DFT results

When the point defect Te_i× in Cd3SSeTe [Pm] (24-atom cell) is calculated with TASK, the theoretical widest DOS gap near the Fermi level E_F is 1.575 eV and the theoretical energy gap between occupied and unoccupied states is 1.575 eV.